Calculated properties

- slab of Al0.25Ga0.75N with Si3N4-covered polar faces, interstitial H (charge +1; 1.8 Å into the amorphous Si3N4 from the interface at the metal face (0001) of Al0.25Ga0.75N; nearest its centre are H at 0.0 Å, N at 1.0 Å and H at 1.6 Å) in a stack: PBEsol on HSE06 geometries (remark: atoms' shifts narrowly missed their lab check; one small model of the interface; includes a wider rearrangement of the stack; a bond of the stack has broken) N 1s ΔBE due to the defect (initial state, single atom, r = 2.8 Å from the defect centre) 0.07 eV, N 1s ΔBE due to the defect (initial state, single atom, r = 3.0 Å from the defect centre) 0.21 eV, Si 2p ΔBE due to the defect (initial state, single atom, r = 3.1 Å from the defect centre) 0.21 eV, N 1s ΔBE due to the defect (initial state, single atom, r = 3.2 Å from the defect centre) 0.22 eV, Si 2p ΔBE due to the defect (initial state, single atom, r = 3.3 Å from the defect centre) 0.46 eV, N 1s ΔBE due to the defect (initial state, single atom, r = 3.3 Å from the defect centre) 0.47 eV
- slab of GaN with SiO2-covered polar faces, N vacancy (charge +1; 3.9 Å into the GaN from the interface at the Ga face (0001) of GaN; nearest its centre are Ga at 1.9 Å, Ga at 1.9 Å and Ga at 2.0 Å) in a stack: PBEsol on HSE06 geometries (remark: atoms' shifts narrowly missed their lab check; one small model of the interface) mean initial-state N 1s core-level shift (CLS) in binding energy due to the defect for 2 atoms at 3.2 Å from its centre (higher in value of 2 inequivalent sets there) 0.55 eV, Ga 2p ΔBE due to the defect (initial state, single atom, r = 3.2 Å from the defect centre) 0.40 eV, N 1s ΔBE due to the defect (initial state, single atom, r = 3.3 Å from the defect centre) 0.56 eV